Simulation summary

According to B2GP-PLYP-D3(BJ)//ωB97X-D3(BJ), gaseous Rh(NO) (name: nitrosylrhodium) (remark: not checked against measurements; spin-contaminated) has an electron affinity E(optimized neutral) − E(optimized anion) of 0.42 eV and a VDE of the anion of 0.60 eV.

At the LAK on r²SCAN geometries level, a Zn atom (neighbours O at 1.99, 2.00 and 2.03 Å; H at 1.73 Å; nearest metal Zn at 2.73 Å; 1.73 Å from the defect) at an O vacancy holding one H (charge +1; as H on metal; the missing O was bonded to 1 In, 1 Ga and 1 Zn; nearest metals In at 2.1 Å, Zn at 2.4 Å, Ga at 3.3 Å, In at 3.5 Å and Zn at 3.7 Å) in reduced-density amorphous InGaZnO$_4$ (ρ = 5.24 g cm⁻³) (remark: such values missed their lab check; a learned potential made the glass; includes a lasting rearrangement of the glass) shows a QCC C_Q for Zn-67 of 14.3 MHz and an asymmetry parameter of the nuclear quadrupole interaction of 0.86.